Crystal, Space group, Method, Work function [eV]
PdO2 (100) surface, Pa-3, r2SCAN+rVV10, 6.9
VPd3 (30-31) surface, P63/mmc, r²SCAN, 4.6